Computed values

Compound & Case & Theory & Remark & Result \\
\hline
amorphous In-Ga mixed oxide with a molar In-to-Ga ratio of 2:1 & In atom (bonded to 5 O; 2.93 Å from the defect) at an O vacancy holding two H (charge +2; as one H on metal and a hydroxyl; the missing O was bonded to 1 In and 2 Ga; nearest metals Ga at 2.0 Å, Ga at 2.1 Å, In at 2.4 Å, In at 3.0 Å and Ga at 3.7 Å) & LAK on r²SCAN geometries & such values missed their lab check, which had only other elements; a learned potential made the glass & QCC C_Q for In-115 162 MHz \\
amorphous In-Zn mixed oxide with a molar In-to-Zn ratio of 5:1 & In atom (with a share of the trapped electrons; neighbours O at 2.11, 2.17, 2.17 and 2.62 Å; nearest metal In at 2.78 Å; 3.29 Å from the defect) at interstitial H (charge -1; as a hydroxyl; nearest metals In at 2.7 Å, In at 2.7 Å, In at 2.9 Å, In at 3.3 Å and In at 3.3 Å) & HSE06 on r²SCAN geometries & such values missed their lab check, which had only other elements; a learned potential made the glass; metals trap two of the electrons, and in HSE06 such forms are almost never as stable as charge +1; includes a lasting rearrangement of the glass & QCC C_Q for In-115 -386 MHz; asymmetry parameter η of the electric field gradient tensor 0.09 \\